Tl₃Mg₂PaSe₆ [C2/m, No. 12] by r²SCAN+rVV10 => effective mass of electrons 46.00 mₑ